Calculated properties

We ran HSEsol on the (001) surface of SnGe2 (space group Imma) (12.0 Å film, hydrogen-capped) and found that its computed band gap is 0.67 eV. We ran DFT-PBEsol on ordered Mg0.5Zn0.5Sc (space group P4mm, #99) and found that its density of states N(E) averaged over approximately EF ± 0.2 eV is 1.098 states/eV per atom, its Fermi velocity averaged over the Fermi surface is 2.838 10⁵ m/s, its Hill-averaged shear modulus GH is 37.10 GPa, its VRH-averaged elastic modulus E is 91.77 GPa, its C11 is 94.16 GPa and its C12 is 32.04 GPa. When the N3Zr4(100) surface (space group I4/mmm, #139) (11.4 Å film) is calculated with hybrid DFT (HSE06), the work function Φ is 2.60 eV. We ran LAK on Mn substituting for Ta in TaCr2 (space group Fd-3m) (1 in 8) and found that its density of states N(E) averaged over approximately EF ± 0.4 eV is 0.707 states/eV per atom, its spin polarisation of the electronic states near the Fermi level is 5.91 %, its net μ_spin per cell is 4.463 Bohr magnetons and its highest spin magnetic moment among all atomic sites is 3.662 Bohr magnetons. We ran r²SCAN+SOC on the (010) surface of Ga2Al2NP3 (space group Cm) (9.1 Å film) and found that its electron affinity is 4.21 eV. We ran hybrid DFT (HSE06) on the Va_{S}^× defect (site 1 of 2) in Pb3S2Se2Sn (space group Pmm2, #25) (32-atom cell, from the pure elements) (remark: doubtful: it includes the strain energy of another functional's geometry) and found that its defect formation energy is 2.06 eV. When the In_{Sr} defect in O6SrTa2 (space group Pnma, #62) (1 in 4) is calculated with hybrid DFT (HSE06), the lattice parameter a is 11.11 Å, the cell length b is 7.616 Å, the unit-cell edge length c is 5.590 Å, the doped-site bond distance d_avg, averaged over the 8 nearest neighbours is 2.610 Å and the volumetric strain based on volume per atom is -0.386 %. When a 2D slab of Hf2S10Sn2Zr (space group Cm, #8) (1 layer) is calculated with r²SCAN+D3(BJ), the electron affinity is 5.72 eV.